compound; case; method; remark; result
gas-phase reaction CoCp(CO) + Si(NH2)(OSiH3)3 → CoH(NHSi(OSiH3)3)Cp(CO); "second reactant: a molecular model of an amino group on oxide; surface modeled: silicon oxynitride"; transition-state theory with Eckart tunneling on ωB97M-V//ωB97X-D3(BJ); "not checked against measurements; needs a change of spin, so may be far slower"; "log10 of the singlet-channel high-pressure limiting rate coefficient in cm³ molecule⁻¹ s⁻¹ at 100 °C -29.0; log10 of the singlet-channel high-pressure limiting rate coefficient in cm³ molecule⁻¹ s⁻¹ at 200 °C -26.7; log10 of the singlet-channel high-pressure limiting rate coefficient in cm³ molecule⁻¹ s⁻¹ at 300 °C -25.2; log10 of the singlet-channel high-pressure limiting rate coefficient in cm³ molecule⁻¹ s⁻¹ at 400 °C -24.1"
gas-phase reaction HN(CH3)2 + Si(OCH3)(OSiH3)3 → Si(OH)(OSiH3)3 + N(CH3)3; "second reactant: a molecular model of a methoxy group; surface modeled: silica"; transition-state theory with Eckart tunneling on PW6B95-D3(BJ)//ωB97X-D3(BJ); not checked against measurements; "common logarithm of the high-pressure limiting rate coefficient in cm³ molecule⁻¹ s⁻¹ at 100 °C -50.8; common logarithm of the high-pressure limiting rate coefficient in cm³ molecule⁻¹ s⁻¹ at 200 °C -43.3; common logarithm of the high-pressure limiting rate coefficient in cm³ molecule⁻¹ s⁻¹ at 300 °C -38.3; common logarithm of the high-pressure limiting rate coefficient in cm³ molecule⁻¹ s⁻¹ at 400 °C -34.8"
the gas-phase ligand exchange Rh(CH2CHCH2)3 + SiH(CH3)3 → RhH(CH2CHCH2)2 + Si(CH2CHCH2)(CH3)3; -; transition-state theory with Eckart tunneling on PW6B95-D3(BJ)//ωB97X-D3(BJ); not checked against measurements; "common logarithm of the high-pressure limiting rate coefficient in cm³ molecule⁻¹ s⁻¹ at 100 °C -33.4; common logarithm of the high-pressure limiting rate coefficient in cm³ molecule⁻¹ s⁻¹ at 200 °C -29.7; common logarithm of the high-pressure limiting rate coefficient in cm³ molecule⁻¹ s⁻¹ at 300 °C -27.2; common logarithm of the high-pressure limiting rate coefficient in cm³ molecule⁻¹ s⁻¹ at 400 °C -25.5"
the gas-phase protolysis Pt(acac)2 + N2H4 → Pt(NH2NH)(acac) + Hacac; Hacac: acetylacetone (enol), acac: acetylacetonate; transition-state theory with Eckart tunneling on r2SCAN-D4//ωB97X-D3(BJ); the same calculation in ωB97M-V missed its lab check on rates; "common logarithm of the high-pressure limiting rate coefficient in cm³ molecule⁻¹ s⁻¹ at 100 °C -23.6; common logarithm of the high-pressure limiting rate coefficient in cm³ molecule⁻¹ s⁻¹ at 200 °C -21.6; common logarithm of the high-pressure limiting rate coefficient in cm³ molecule⁻¹ s⁻¹ at 300 °C -20.2; common logarithm of the high-pressure limiting rate coefficient in cm³ molecule⁻¹ s⁻¹ at 400 °C -19.2"
homogeneous gas-phase protolytic reaction between Rh(CH2CHCH2)3 and H2O2 producing Rh(CH2CHCH2)2(OOH) and CH3CHCH2; -; transition-state theory with Eckart tunneling on r2SCAN-D4//ωB97X-D3(BJ); the same calculation in ωB97M-V missed its lab check on rates; "common logarithm of the high-pressure limiting rate coefficient in cm³ molecule⁻¹ s⁻¹ at 100 °C -17.3; common logarithm of the high-pressure limiting rate coefficient in cm³ molecule⁻¹ s⁻¹ at 200 °C -16.8; common logarithm of the high-pressure limiting rate coefficient in cm³ molecule⁻¹ s⁻¹ at 300 °C -16.4; common logarithm of the high-pressure limiting rate coefficient in cm³ molecule⁻¹ s⁻¹ at 400 °C -16.1"
gas-phase reaction WCl5 + Si(NH2)(OSiH3)3 → W(NH2)Cl4 + SiCl(OSiH3)3; "second reactant: a molecular model of an amino group on oxide; surface modeled: silicon oxynitride"; transition-state theory with Eckart tunneling on ωB97M-V//ωB97X-D3(BJ); "not checked against measurements; overstated, as the saddle lies below the reactants; strong spin-orbit coupling is left out"; "common logarithm of the high-pressure limiting rate coefficient in cm³ molecule⁻¹ s⁻¹ at 100 °C -16.5; common logarithm of the high-pressure limiting rate coefficient in cm³ molecule⁻¹ s⁻¹ at 200 °C -16.6; common logarithm of the high-pressure limiting rate coefficient in cm³ molecule⁻¹ s⁻¹ at 300 °C -16.6; common logarithm of the high-pressure limiting rate coefficient in cm³ molecule⁻¹ s⁻¹ at 400 °C -16.6"
reaction of MoBr4 with SiH4 to form Mo(SiH3)Br3 and HBr in the gas phase; -; transition-state theory with Eckart tunneling on PBE0-D3(BJ)//ωB97X-D3(BJ); not checked against measurements; "common logarithm of the high-pressure limiting rate coefficient in cm³ molecule⁻¹ s⁻¹ at 100 °C -27.7; common logarithm of the high-pressure limiting rate coefficient in cm³ molecule⁻¹ s⁻¹ at 200 °C -24.4; common logarithm of the high-pressure limiting rate coefficient in cm³ molecule⁻¹ s⁻¹ at 300 °C -22.2; common logarithm of the high-pressure limiting rate coefficient in cm³ molecule⁻¹ s⁻¹ at 400 °C -20.6"
Al(CH3)2 + NH3 abstraction channel of the gas-phase AlH(CH3)2 + NH2 reaction; -; transition-state theory with Eckart tunneling on CCSD(T)//ωB97X-D3(BJ); "this method's rates of abstraction were about tenfold off measurements; in ωB97M-V at 300 °C it's limited by collisions, so only an upper bound; overstated, as the saddle lies below the reactants"; "common logarithm of the high-pressure limiting rate coefficient in cm³ molecule⁻¹ s⁻¹ at 100 °C -9.2; common logarithm of the high-pressure limiting rate coefficient in cm³ molecule⁻¹ s⁻¹ at 200 °C -9.2; common logarithm of the high-pressure limiting rate coefficient in cm³ molecule⁻¹ s⁻¹ at 300 °C -9.1; common logarithm of the high-pressure limiting rate coefficient in cm³ molecule⁻¹ s⁻¹ at 400 °C -9.1"
gas-phase reaction MoOF4 + Si(CH3)(OSiH3)3 → Mo(OSi(OSiH3)3)(CH3)F4; "second reactant: a molecular model of a methyl; surface modeled: a low-k organosilicate"; transition-state theory with Eckart tunneling on PW6B95-D3(BJ)//ωB97X-D3(BJ); not checked against measurements; "common logarithm of the high-pressure limiting rate coefficient in cm³ molecule⁻¹ s⁻¹ at 100 °C -43.7; common logarithm of the high-pressure limiting rate coefficient in cm³ molecule⁻¹ s⁻¹ at 200 °C -37.9; common logarithm of the high-pressure limiting rate coefficient in cm³ molecule⁻¹ s⁻¹ at 300 °C -34.1; common logarithm of the high-pressure limiting rate coefficient in cm³ molecule⁻¹ s⁻¹ at 400 °C -31.3"
reaction of AlF3 with SiH4 to form Al(SiH3)F2 and HF in the gas phase; -; transition-state theory with Eckart tunneling on CCSD(T)//ωB97X-D3(BJ); not checked against measurements; "common logarithm of the high-pressure limiting rate coefficient in cm³ molecule⁻¹ s⁻¹ at 100 °C -36.0; common logarithm of the high-pressure limiting rate coefficient in cm³ molecule⁻¹ s⁻¹ at 200 °C -31.0; common logarithm of the high-pressure limiting rate coefficient in cm³ molecule⁻¹ s⁻¹ at 300 °C -27.6; common logarithm of the high-pressure limiting rate coefficient in cm³ molecule⁻¹ s⁻¹ at 400 °C -25.2"
the gas-phase silylation ScCl3 + Si2H6 → Sc(SiH3)Cl2 + SiH3Cl; -; transition-state theory with Eckart tunneling on r2SCAN-D4//ωB97X-D3(BJ); not checked against measurements; "common logarithm of the high-pressure limiting rate coefficient in cm³ molecule⁻¹ s⁻¹ at 100 °C -28.1; common logarithm of the high-pressure limiting rate coefficient in cm³ molecule⁻¹ s⁻¹ at 200 °C -24.4; common logarithm of the high-pressure limiting rate coefficient in cm³ molecule⁻¹ s⁻¹ at 300 °C -22.5; common logarithm of the high-pressure limiting rate coefficient in cm³ molecule⁻¹ s⁻¹ at 400 °C -21.2"
Rh(PF3)2 + SiH3Cl abstraction channel of the gas-phase RhCl(PF3)2 + SiH3 reaction; -; transition-state theory with Eckart tunneling on r2SCAN-D4//ωB97X-D3(BJ); "not checked against measurements; in ωB97M-V at 300 °C it's limited by collisions, so only an upper bound; part of the path wasn't followed, so the barrier may be higher; overstated, as the saddle lies below the reactants"; "common logarithm of the high-pressure limiting rate coefficient in cm³ molecule⁻¹ s⁻¹ at 100 °C -9.4; common logarithm of the high-pressure limiting rate coefficient in cm³ molecule⁻¹ s⁻¹ at 200 °C -9.3; common logarithm of the high-pressure limiting rate coefficient in cm³ molecule⁻¹ s⁻¹ at 300 °C -9.3; common logarithm of the high-pressure limiting rate coefficient in cm³ molecule⁻¹ s⁻¹ at 400 °C -9.3"
the gas-phase reaction Hf(CH3O)(MeCp)2(CH3) + cyclo[NHSiH2NHSiH2] → Hf(cyclo[NSiH2NHSiH2])(CH3O)(MeCp)(CH3) + MeCpH; "second reactant: a molecular model of a silazane ring of two Si; surface modeled: silicon nitride; MeCpH: 1-methylcyclopentadiene"; transition-state theory with Eckart tunneling on ωB97M-V//ωB97X-D3(BJ); "not checked against measurements; a structure keeps a stray imaginary mode"; "common logarithm of the high-pressure limiting rate coefficient in cm³ molecule⁻¹ s⁻¹ at 100 °C -30.8; common logarithm of the high-pressure limiting rate coefficient in cm³ molecule⁻¹ s⁻¹ at 200 °C -27.7; common logarithm of the high-pressure limiting rate coefficient in cm³ molecule⁻¹ s⁻¹ at 300 °C -25.6; common logarithm of the high-pressure limiting rate coefficient in cm³ molecule⁻¹ s⁻¹ at 400 °C -24.1"
gas-phase reaction CH3CH2SH + Si(NH2)4 → NH3 + Si(NH2)3(SCH2CH3); "second reactant: a molecular model of an amino group; surface modeled: silicon nitride"; transition-state theory with Eckart tunneling on PBE0-D3(BJ)//ωB97X-D3(BJ); "not checked against measurements; part of the path wasn't followed, so the barrier may be higher"; "common logarithm of the high-pressure limiting rate coefficient in cm³ molecule⁻¹ s⁻¹ at 100 °C -24.6; common logarithm of the high-pressure limiting rate coefficient in cm³ molecule⁻¹ s⁻¹ at 200 °C -22.5; common logarithm of the high-pressure limiting rate coefficient in cm³ molecule⁻¹ s⁻¹ at 300 °C -21.2; common logarithm of the high-pressure limiting rate coefficient in cm³ molecule⁻¹ s⁻¹ at 400 °C -20.3"
reaction of TaF5 with Si2Cl6 to form Ta(SiCl3)F4 and SiCl3F in the gas phase; -; transition-state theory with Eckart tunneling on PW6B95-D3(BJ)//ωB97X-D3(BJ); not checked against measurements; "common logarithm of the high-pressure limiting rate coefficient in cm³ molecule⁻¹ s⁻¹ at 100 °C -31.4; common logarithm of the high-pressure limiting rate coefficient in cm³ molecule⁻¹ s⁻¹ at 200 °C -28.0; common logarithm of the high-pressure limiting rate coefficient in cm³ molecule⁻¹ s⁻¹ at 300 °C -25.8; common logarithm of the high-pressure limiting rate coefficient in cm³ molecule⁻¹ s⁻¹ at 400 °C -24.2"
the gas-phase protolysis MoF6 + (CH3)2NNH2 → Mo(CH3N(CH3)NH)F5 + HF; -; transition-state theory with Eckart tunneling on PW6B95-D3(BJ)//ωB97X-D3(BJ); the same calculation in ωB97M-V missed its lab check on rates; "common logarithm of the high-pressure limiting rate coefficient in cm³ molecule⁻¹ s⁻¹ at 100 °C -18.5; common logarithm of the high-pressure limiting rate coefficient in cm³ molecule⁻¹ s⁻¹ at 200 °C -17.9; common logarithm of the high-pressure limiting rate coefficient in cm³ molecule⁻¹ s⁻¹ at 300 °C -17.5; common logarithm of the high-pressure limiting rate coefficient in cm³ molecule⁻¹ s⁻¹ at 400 °C -17.1"
metathesis reaction MoO2Br2 + BCl3 → MoO2BrCl + BBrCl2 in the gas phase; -; transition-state theory with Eckart tunneling on r2SCAN-D4//ωB97X-D3(BJ); not checked against measurements; "common logarithm of the high-pressure limiting rate coefficient in cm³ molecule⁻¹ s⁻¹ at 100 °C -22.6; common logarithm of the high-pressure limiting rate coefficient in cm³ molecule⁻¹ s⁻¹ at 200 °C -20.9; common logarithm of the high-pressure limiting rate coefficient in cm³ molecule⁻¹ s⁻¹ at 300 °C -19.9; common logarithm of the high-pressure limiting rate coefficient in cm³ molecule⁻¹ s⁻¹ at 400 °C -19.1"
addition reaction MoO2I2 + N2H4 → MoO(NH2NH)(OH)I2 in the gas phase; -; transition-state theory with Eckart tunneling on PW6B95-D3(BJ)//ωB97X-D3(BJ); "not checked against measurements; may be far slower at low pressure"; "common logarithm of the high-pressure limiting rate coefficient in cm³ molecule⁻¹ s⁻¹ at 100 °C -22.0; common logarithm of the high-pressure limiting rate coefficient in cm³ molecule⁻¹ s⁻¹ at 200 °C -20.7; common logarithm of the high-pressure limiting rate coefficient in cm³ molecule⁻¹ s⁻¹ at 300 °C -19.7; common logarithm of the high-pressure limiting rate coefficient in cm³ molecule⁻¹ s⁻¹ at 400 °C -19.0"
gas-phase reaction Hf(CH3O)(MeCp)2(CH3) + HOSiH2OSiH2OH → Hf(OSiH2OSiH2OH)(MeCp)2(CH3) + CH3OH; "second reactant: a molecular model of a pair of neighbouring silanols; surface modeled: silica"; transition-state theory with Eckart tunneling on r2SCAN-D4//ωB97X-D3(BJ); "not checked against measurements; a proton relay through the neighboring OH wasn't searched, and can be far lower; overstated, as the saddle lies below the reactants"; "common logarithm of the high-pressure limiting rate coefficient in cm³ molecule⁻¹ s⁻¹ at 100 °C -15.0; common logarithm of the high-pressure limiting rate coefficient in cm³ molecule⁻¹ s⁻¹ at 200 °C -15.7; common logarithm of the high-pressure limiting rate coefficient in cm³ molecule⁻¹ s⁻¹ at 300 °C -16.1; common logarithm of the high-pressure limiting rate coefficient in cm³ molecule⁻¹ s⁻¹ at 400 °C -16.4"
SiH2(CH2)(CH3) + H2O abstraction channel of the gas-phase SiH2(CH3)2 + OH reaction; -; transition-state theory with Eckart tunneling on PW6B95-D3(BJ)//ωB97X-D3(BJ); -; "common logarithm of the high-pressure limiting rate coefficient in cm³ molecule⁻¹ s⁻¹ at 100 °C -11.6; common logarithm of the high-pressure limiting rate coefficient in cm³ molecule⁻¹ s⁻¹ at 200 °C -11.7; common logarithm of the high-pressure limiting rate coefficient in cm³ molecule⁻¹ s⁻¹ at 300 °C -11.7; common logarithm of the high-pressure limiting rate coefficient in cm³ molecule⁻¹ s⁻¹ at 400 °C -11.7"
gas-phase reaction RuO4 + Si(NH2)(OSiH3)3 → RuO3(OSi(OSiH3)3)(NH2); "second reactant: a molecular model of an amino group on oxide; surface modeled: silicon oxynitride"; transition-state theory with Eckart tunneling on ωB97M-V//ωB97X-D3(BJ) (ωB97X-V for some structures); "not checked against measurements; one step's saddle wasn't found in DFT"; "common logarithm of the high-pressure limiting rate coefficient in cm³ molecule⁻¹ s⁻¹ at 100 °C -27.5; common logarithm of the high-pressure limiting rate coefficient in cm³ molecule⁻¹ s⁻¹ at 200 °C -25.2; common logarithm of the high-pressure limiting rate coefficient in cm³ molecule⁻¹ s⁻¹ at 300 °C -23.6; common logarithm of the high-pressure limiting rate coefficient in cm³ molecule⁻¹ s⁻¹ at 400 °C -22.5"
gas-phase reaction RuCp2 + SiH(OSiH3)3 → RuHCp + Si(OSiH3)3(cyclo[CHCHCHCHCH]); "second reactant: a molecular model of a hydride; surface modeled: silica"; transition-state theory with Eckart tunneling on PBE0-D3(BJ)//ωB97X-D3(BJ); "not checked against measurements; in ωB97M-V at 300 °C it's limited by the products' separation, so only an upper bound"; "common logarithm of the high-pressure limiting rate coefficient in cm³ molecule⁻¹ s⁻¹ at 100 °C -53.5; common logarithm of the high-pressure limiting rate coefficient in cm³ molecule⁻¹ s⁻¹ at 200 °C -43.7; common logarithm of the high-pressure limiting rate coefficient in cm³ molecule⁻¹ s⁻¹ at 300 °C -37.3; common logarithm of the high-pressure limiting rate coefficient in cm³ molecule⁻¹ s⁻¹ at 400 °C -32.8"
gas-phase protolysis Rh(C2H4)2Cp + CH3OH → Rh(C2H4)2(CH3O) + CpH; -; transition-state theory with Eckart tunneling on ωB97M-V//ωB97X-D3(BJ); this method missed its lab check on rates; "common logarithm of the high-pressure limiting rate coefficient in cm³ molecule⁻¹ s⁻¹ at 100 °C -33.7; common logarithm of the high-pressure limiting rate coefficient in cm³ molecule⁻¹ s⁻¹ at 200 °C -29.8; common logarithm of the high-pressure limiting rate coefficient in cm³ molecule⁻¹ s⁻¹ at 300 °C -27.2; common logarithm of the high-pressure limiting rate coefficient in cm³ molecule⁻¹ s⁻¹ at 400 °C -25.4"
gas-phase oxidative addition Rh(C2H4)2(acac) + H2O → RhH(C2H4)2(acac)(OH); acac: acetylacetonate; transition-state theory with Eckart tunneling on ωB97M-V//ωB97X-D3(BJ); "this method missed its lab check on rates; may be far slower at low pressure"; "common logarithm of the high-pressure limiting rate coefficient in cm³ molecule⁻¹ s⁻¹ at 100 °C -35.5; common logarithm of the high-pressure limiting rate coefficient in cm³ molecule⁻¹ s⁻¹ at 200 °C -30.9; common logarithm of the high-pressure limiting rate coefficient in cm³ molecule⁻¹ s⁻¹ at 300 °C -27.8; common logarithm of the high-pressure limiting rate coefficient in cm³ molecule⁻¹ s⁻¹ at 400 °C -25.6"
the gas-phase reaction Ru(tmm)(CO)2 + SiH3NHSiH3 → RuH(N(SiH3)2)(tmm)(CO)2; "second reactant: a molecular model of an imide bridge; surface modeled: silicon nitride; tmm: trimethylenemethane"; transition-state theory with Eckart tunneling on PW6B95-D3(BJ)//ωB97X-D3(BJ); "not checked against measurements; in ωB97M-V at 300 °C it's limited by the product's own Gibbs energy, so only an upper bound; the pair has a much lower bound form, so the molecule may stay on the site instead; a species has a lower, rearranged form; needs a change of spin, so may be far slower; a species is a high-lying triplet, not what would really form"; "log10 of the singlet-channel high-pressure limiting rate coefficient in cm³ molecule⁻¹ s⁻¹ at 100 °C -38.0; log10 of the singlet-channel high-pressure limiting rate coefficient in cm³ molecule⁻¹ s⁻¹ at 200 °C -32.9; log10 of the singlet-channel high-pressure limiting rate coefficient in cm³ molecule⁻¹ s⁻¹ at 300 °C -29.5; log10 of the singlet-channel high-pressure limiting rate coefficient in cm³ molecule⁻¹ s⁻¹ at 400 °C -27.0"
gas-phase abstraction Ti(N(CH3)2)4 + CH3 → Ti(CH3NCH2)(N(CH3)2)3 + CH4; -; transition-state theory with Eckart tunneling on PW6B95-D3(BJ)//ωB97X-D3(BJ); not checked against measurements; "common logarithm of the high-pressure limiting rate coefficient in cm³ molecule⁻¹ s⁻¹ at 100 °C -15.1; common logarithm of the high-pressure limiting rate coefficient in cm³ molecule⁻¹ s⁻¹ at 200 °C -14.6; common logarithm of the high-pressure limiting rate coefficient in cm³ molecule⁻¹ s⁻¹ at 300 °C -14.3; common logarithm of the high-pressure limiting rate coefficient in cm³ molecule⁻¹ s⁻¹ at 400 °C -14.0"
gas-phase reaction Si(CH3)3(N(CH3)2) + Si(NH2)(OSiH3)3 → Si(CH3)3(NH2) + Si(OSiH3)3(N(CH3)2); "second reactant: a molecular model of an amino group on oxide; surface modeled: silicon oxynitride"; transition-state theory with Eckart tunneling on PBE0-D3(BJ)//ωB97X-D3(BJ); "not checked against measurements; part of the path wasn't followed, so the barrier may be higher"; "common logarithm of the high-pressure limiting rate coefficient in cm³ molecule⁻¹ s⁻¹ at 100 °C -31.3; common logarithm of the high-pressure limiting rate coefficient in cm³ molecule⁻¹ s⁻¹ at 200 °C -28.8; common logarithm of the high-pressure limiting rate coefficient in cm³ molecule⁻¹ s⁻¹ at 300 °C -27.1; common logarithm of the high-pressure limiting rate coefficient in cm³ molecule⁻¹ s⁻¹ at 400 °C -25.9"
gas-phase oxidative addition Ru(C2H5)Cp(CO) + HCl → RuH(C2H5)CpCl(CO); -; transition-state theory with Eckart tunneling on ωB97M-V//ωB97X-D3(BJ); "this method missed its lab check on rates; may be far slower at low pressure"; "common logarithm of the high-pressure limiting rate coefficient in cm³ molecule⁻¹ s⁻¹ at 100 °C -16.7; common logarithm of the high-pressure limiting rate coefficient in cm³ molecule⁻¹ s⁻¹ at 200 °C -15.8; common logarithm of the high-pressure limiting rate coefficient in cm³ molecule⁻¹ s⁻¹ at 300 °C -15.1; common logarithm of the high-pressure limiting rate coefficient in cm³ molecule⁻¹ s⁻¹ at 400 °C -14.7"
metathesis reaction TiBr4 + SiH(CH3)3 → TiHBr3 + SiBr(CH3)3 in the gas phase; -; transition-state theory with Eckart tunneling on r2SCAN-D4//ωB97X-D3(BJ); not checked against measurements; "common logarithm of the high-pressure limiting rate coefficient in cm³ molecule⁻¹ s⁻¹ at 100 °C -28.2; common logarithm of the high-pressure limiting rate coefficient in cm³ molecule⁻¹ s⁻¹ at 200 °C -25.4; common logarithm of the high-pressure limiting rate coefficient in cm³ molecule⁻¹ s⁻¹ at 300 °C -23.5; common logarithm of the high-pressure limiting rate coefficient in cm³ molecule⁻¹ s⁻¹ at 400 °C -22.1"
gas-phase reaction WF6 + cyclo[NHSiH2NHSiH2] → W(cyclo[NSiH2NHSiH2])F5 + HF; "second reactant: a molecular model of a silazane ring of two Si; surface modeled: silicon nitride"; transition-state theory with Eckart tunneling on PW6B95-D3(BJ)//ωB97X-D3(BJ); "not checked against measurements; a structure keeps a stray imaginary mode"; "common logarithm of the high-pressure limiting rate coefficient in cm³ molecule⁻¹ s⁻¹ at 100 °C -26.3; common logarithm of the high-pressure limiting rate coefficient in cm³ molecule⁻¹ s⁻¹ at 200 °C -23.8; common logarithm of the high-pressure limiting rate coefficient in cm³ molecule⁻¹ s⁻¹ at 300 °C -22.2; common logarithm of the high-pressure limiting rate coefficient in cm³ molecule⁻¹ s⁻¹ at 400 °C -21.1"
gas-phase protolysis MoOF4 + HN(CH3)2 → MoO(N(CH3)2)F3 + HF; -; transition-state theory with Eckart tunneling on ωB97M-V//ωB97X-D3(BJ); this method missed its lab check on rates; "common logarithm of the high-pressure limiting rate coefficient in cm³ molecule⁻¹ s⁻¹ at 100 °C -18.0; common logarithm of the high-pressure limiting rate coefficient in cm³ molecule⁻¹ s⁻¹ at 200 °C -17.2; common logarithm of the high-pressure limiting rate coefficient in cm³ molecule⁻¹ s⁻¹ at 300 °C -16.7; common logarithm of the high-pressure limiting rate coefficient in cm³ molecule⁻¹ s⁻¹ at 400 °C -16.3"
gas-phase reaction CuCl + CH3 → Cu + CH3Cl; -; transition-state theory with Eckart tunneling on ωB97M-V//ωB97X-D3(BJ); "not checked against measurements; the pair may be trapped as a complex"; "common logarithm of the high-pressure limiting rate coefficient in cm³ molecule⁻¹ s⁻¹ at 100 °C -21.1; common logarithm of the high-pressure limiting rate coefficient in cm³ molecule⁻¹ s⁻¹ at 200 °C -19.3; common logarithm of the high-pressure limiting rate coefficient in cm³ molecule⁻¹ s⁻¹ at 300 °C -18.2; common logarithm of the high-pressure limiting rate coefficient in cm³ molecule⁻¹ s⁻¹ at 400 °C -17.3"